Calculated properties

B3 Cu1 Nb3 (Cmcm, No. 63) / DFT (r2SCAN) / G 188 GPa / Young's modulus E 453 GPa
wurtzite-derived BeSiN$_2$, (110) facet / r2SCAN+rVV10 / surface energy 2.7 J/m²
Hg2 K1 Sb2 Sr1 (P$\bar{3}$m1, No. 164) / DFT (r2SCAN) / E$_{form}$ -0.6 eV per atom
N1 Sn2 Th1 (Cmcm, No. 63) / r2SCAN+rVV10 / volume per atom 24 Å^3/atom
scheelite LiYF$_4$ / evGW0 from r2SCAN / minimum direct band gap (evGW0) 13.07 eV; vs experiment: optical gap 10.7 eV (single crystal, reflection spectra)
F4 Fe1 (C2/c, No. 15), temperature: 300 / Boltzmann equation in the hybrid HSE06 / HSE06 mean relative line width of the phonon modes at 300 K from the Peierls-Boltzmann equation 7.18 % / relative coherence contribution to the lattice thermal conductivity at 300 K (BTE, HSE06) 43.84 %
NaBa4Be2Zr2B6O18ICl2 (P42nm) / DFT (PBEsol) / minimum principal piezoelectric strain coefficient for a field along the polar axis -5.7 pC/N / maximum thickness-shear electromechanical coupling coefficient k² 11.0 % / max. clamped-film piezoelectric constant e31,f 0.67 C/m2 / max. harvester FoM e$_{31}$,f²/ε 4.6 GPa
Bi1 Cd1 Cs2 Na1 Te1 (Pmc2$_1$, No. 26) / HSE06 with spin-orbit coupling / conduction-band-edge spin splitting calculated with HSE06 163 meV / linear spin-splitting coefficient at the conduction band minimum (HSE06) 2.94 eV Å / Rashba character of the spin texture around the conduction band minimum in HSE06 72 % / uniaxial spin fraction at the CB edge (HSE06) 95 % / HSE06-calculated overall uniaxial share of spin polarisation at the conduction band edge 94 % / valence-band-edge valley splitting calculated with HSE06 0.000 meV
ScAl3O6 (Pbcn) / DFT (r2SCAN) / net spin moment 0.0 μB per atom
Ca7 Mg1 Pd1 (F$\bar{4}$3m, No. 216) / r2SCAN, from the optical spectrum / plasma frequency ω$_p$ of the free electrons 3.28 eV
RaAu (Pm-3m), (321) surface / DFT (r2SCAN) / WF 2.3 eV
F6 Mg2 Zn1 (Cmmm, No. 65) / DFT (r2SCAN) / bulk modulus 109 GPa
Cs1 Cu1 Nd1 Te3 (R3m, No. 160) / DFT (r2SCAN) / transparency bandwidth above the lowest plasmon energy 0.18 eV / photon-energy span of the hyperbolic band 0.14 eV / chroma √(a*² + b*²) 11 / CIE L* 55 / CIELAB a* -3 / yellowness (b*) -11
H1 K1 N3 (P1, No. 1) / HSEsol / net spin moment 0.0 μB per atom
K1 La2 Mn2 O7 (I4/mmm, No. 139) / DFT (r2SCAN) / visible light transmission (VLT) at 10 nm film thickness 68 % / plasmonic figure of merit −ε′/ε″ at 633 nm 0.00 / reflectivity at 633 nm 23 % / variation of reflectance R with polarisation at 633 nm 7 points / ⟨ε$_2$^inter⟩ (λ = 800–2500 nm) 2.8 / ⟨σ$_{abs}$⟩/V over the 700–1350 nm band for a small sphere in H₂O 3.1 μm² per μm³
Bi7 Mo4 O24 Y1 (P1, No. 1), (13$\bar{1}$) facet / DFT (r2SCAN) / surface energy 0.5 J/m²